Simulation summary

LAK on r2SCAN geometries run on amorphous GaZnO_x (Ga/Zn = 1/5), Zn atom (bonded to 5 O; 2.36 Å from the defect) at an O vacancy holding two H (charge +2; as one H on metal and a hydroxyl; the missing O was bonded to 4 Zn; nearest metals Zn at 1.9 Å, Zn at 1.9 Å, Zn at 2.3 Å, Zn at 2.9 Å and Zn at 3.1 Å) (remark: such values missed their lab check; a learned potential made the glass) finished: nuclear quadrupole coupling constant C_Q of ⁶⁷Zn = -36.1 MHz